| compound | functional | remark | 0 K thermochemical threshold energy [eV] |
|---|---|---|---|
| the gas-phase dissociative ionization e⁻ + SiH(NEt2) → SiH + NEt2⁺ (rearranged) + 2 e⁻ | ωB97M-V//ωB97X-D3(BJ) | not checked against measurements | 9.14 |
| gas-phase electron-impact dissociative ionization e + Al(SiH3)3 → Al(SiH3)2⁺ + SiH3 + 2e | r2SCAN-D4//ωB97X-D3(BJ) | not checked against measurements | 9.18 |